Formula  Symmetry  Functional  Average volume per atom [Å³/atom]
Ag<sub>4</sub>CdAs<sub>2</sub>  #166  PET-OMat-S (machine-learned potential)  19